Co2VSi2 (I4/mmm) / DFT-PBEsol / enthalpy of formation: -0.40 eV/atom
tantalum molybdenum nitride Ta₃MoN₂ (P3̄m1, trigonal), ordered P3̄m1 structure with 25% unlike-atom pairs / DFT-PBEsol / enthalpy of formation: -0.75 eV/atom